Q: What does a mean-field microkinetic model on r2SCAN+rVV10//rev-vdW-DF2 (worse than guessing on published processes) give for thermal ALD of Rh on Rh(111) from Rh(MeCp)(chd), then O2, then H2 (doses: 10 Pa for 2 s then 100 Pa for 10 s then 100 Pa for 10 s, with 5 s purges, chd: 1,3-cyclohexadiene) (remark: this model missed its lab check; the model has no sink for the precursor's carbon, so any that stays limits growth; the slab's lower magnetic state isn't used; near this end, the cycles swing, perhaps falsely, and their mean is taken)?
A: The minimum temperature of the ALD window, scanned from 50 to 400 °C is 150 °C.